According to r2SCAN, the (011) surface of KZnScTe3 (Cmcm) has a surface energy γ of 0.30 J/m². According to r2SCAN, the (10-11) surface of SrMg2Sb2 (P-3m1) has a surface energy γ of 0.44 J/m².